First-principles data

Formula	Space group	Functional	Mixing enthalpy with respect to F4̄3m InSb and F4̄3m AlSb [meV/atom]
InAl₃Sb₄	P4̄3m, #215	PET-MAD-S 1.6+D3(BJ) (machine-learned potential)	10.28